First-principles data

formula	symmetry	system	functional	V/N [Å3/atom]
Zn2CdHgS3Se	Pm	biaxial ε∥ = -2.4%, (001) plane	DFT-PBEsol	22
LaNiGa5	P4/mmm	-	DFT-PBEsol	18
Ca3InO	Pm-3m	at 2 GPa	WC	22
FeNi5	P2/m	-	r2SCAN+rVV10	11